B20 AlPt (space group P2₁3, no. 198) by r²SCAN -> shear modulus 84 GPa, Young's modulus 220 GPa